DFT results

We ran N12 on orthorhombic Ga2AlNP2 (Imm2) (-3% isotropic strain within the (001) plane) and found that its E_strained − E_unstrained is 16.64 meV/atom and its mean biaxial stress (tension positive) is -5.532 GPa. When AlBNP (Pmc21) (+3% biaxial strain in the (001) plane) is calculated with DFT (PBEsol), the E_strained − E_unstrained is 20.05 meV/atom and the mean biaxial stress (tension positive) is 8.689 GPa. When CdInGaSe2Te2 (C2) (-2.4% uniaxial strain along [001]) is calculated with DFT (PBEsol), the E_strained − E_unstrained is 1.513 meV/atom and the uniaxial normal stress (compression negative) is -0.652 GPa. We ran hybrid DFT (HSE06) on rock-salt ZrN (Fm-3m) (-1.6% isotropic strain within the (111) plane) (remark: doubtful) and found that its E_strained − E_unstrained is 8.007 meV/atom. We ran MACE-MPA-0 (machine-learned potential) on Sc2GaP (Cmcm) (+0.5% biaxial strain in the (001) plane) and found that its E_strained − E_unstrained is 0.461 meV/atom and its mean biaxial stress (tension positive) is 0.748 GPa. We ran r2SCAN+rVV10 on alpha-GeSe (Pnma) (-1% uniaxial strain along [010]) and found that its E_strained − E_unstrained is 0.456 meV/atom and its uniaxial normal stress (compression negative) is -0.605 GPa. We ran PET-MAD-S 1.6 (machine-learned potential) on trigonal CdSn2Se2Te (P3m1) (+1.5% isotropic strain within the (0001) plane) and found that its E_strained − E_unstrained is 2.821 meV/atom and its mean biaxial stress (tension positive) is 1.073 GPa. We ran DFT (LDA) on monoclinic SiO2 (C2) (+0.75% axial strain in the [100] direction) and found that its E_strained − E_unstrained is 0.141 meV/atom and its uniaxial normal stress (compression negative) is 0.360 GPa.